DFT results

Task: estimate the DFT (r2SCAN) result for Bi₂O₂Se (space group I4/mmm).
Answer: magnetic moment per atom 0.0 μB/atom

Task: estimate the DFT (r2SCAN) result for Mg₄₀Zn₇GeN₃₂ (space group Imm2).
Answer: magnetic moment per atom 0.0 μB/atom

Q: What does DFT (r2SCAN) give for Ca₂MnIr₃ (space group R3̄m)?
A: The magnetic moment per atom is 0.0 μB/atom.

Task: estimate the DFT (r2SCAN) result for MgPuO4 (space group Cmmm).
Answer: magnetic moment per atom 0.0 μB/atom

Q: What does r2SCAN+rVV10 give for B₂C₁₈O₄F₁₂ (space group P2₁/c)?
A: The magnetic moment per atom is 0.0 μB/atom.

Q: What does DFT (r2SCAN) give for Sr₂Mg(BO₃)₂ (space group C2/m)?
A: The magnetic moment per atom is 0.0 μB/atom.

Q: What does r2SCAN+rVV10 give for Ag₂InAlSe₄ (space group I4̄)?
A: The magnetic moment per atom is 0.0 μB/atom.

Task: estimate the DFT (r2SCAN) result for Fe₄GeAs₃ (space group Pm).
Answer: magnetic moment per atom 0.0 μB/atom

Task: estimate the DFT (r2SCAN) result for LiMg₃Zn (space group Cmcm).
Answer: magnetic moment per atom 0.0 μB/atom

Task: estimate the DFT (r2SCAN) result for Co₈Zn₄Ga₃Ge (space group C2/m).
Answer: magnetic moment per atom 0.0 μB/atom

Q: What does DFT (r2SCAN) give for Sr₇NiRh₈Te₈O₄₈ (space group P1) (remark: the magnetic order is undecided)?
A: The magnetic moment per atom is 0.1 μB/atom.

Q: What does DFT (r2SCAN) give for Mg₄TeSe₃ (space group R3m)?
A: The magnetic moment per atom is 0.0 μB/atom.

Task: estimate the hybrid DFT (HSE06) result for K₄P₂O₇ (space group P6₃/mmc).
Answer: magnetic moment per atom 0.0 μB/atom

Task: estimate the r2SCAN+U result for Li2Mn3F8 (space group P4332) (remark: the magnetic order is undecided).
Answer: magnetic moment per atom 1.2 μB/atom

Q: What does r2SCAN+rVV10 give for MgCdTe₂ (space group I4̄2d)?
A: The magnetic moment per atom is 0.0 μB/atom.

Task: estimate the DFT (r2SCAN) result for Nb₆IrAu (space group Pm3̄).
Answer: magnetic moment per atom 0.0 μB/atom